CoPtGe4 (space group R-3m) by PET-OMat-S (machine-learned potential) → formation energy -0.2 eV/atom
BaAu3Si (space group C2/m) by BEEF-vdW → density of states within about 0.4 eV of the Fermi level 0.413 states/eV per atom
Ba3Sc2Sb4 (space group C2/m), neutral Ba vacancy defect (12-fold site), supercell size: 36 atoms, reference: pure elements by r2SCAN → formation energy 3.6 eV
ScNiSn (space group P-62m) by r2SCAN → density of states within about 0.2 eV of the Fermi level 0.337 states/eV per atom
ZrTi5C6 (space group C2/m), (010) surface, 4.6 Å film by PBEsol → calculated band gap 0.0 eV
W3ReS7Se (space group P3m1) by r²SCAN+D3(BJ) → density of states within about 0.4 eV of the Fermi level 0.208 states/eV per atom
ordered In0.5Ga0.5P0.25As0.75 (space group Pm), Sn-for-As substitution (site 6 of 6), site fraction 1/12 by r²SCAN+rVV10 → substitution energy 1.6 eV
Nb3Al2C (space group P4132), (001) surface, 8.8 Å film by PBEsol → work function 4.0 eV